DFT results

| Compound | Symmetry | Theory | Result |
|---|---|---|---|
| WMoSi4C6 | P3m1 | DFT-PBEsol | DOS near EF (about ±0.4 eV) 0.318 states/eV per atom; Voigt–Reuss–Hill shear modulus 130.4 GPa; Hill-averaged Young's modulus 328.7 GPa; elastic stiffness coefficient c11 435.7 GPa; elastic stiffness coefficient c12 135.1 GPa; elastic stiffness coefficient c13 107.5 GPa |
| cubic ZnPtScMg | F4̄3m | r2SCAN+rVV10 | cell volume per atom 16.8 A^3/atom |